Simulation summary

At the r2SCAN meta-GGA level, a random solid solution of Nb0.5Sc0.5B2 [P6/mmm, no. 191] shows a ΔE_f of -0.9 eV per atom.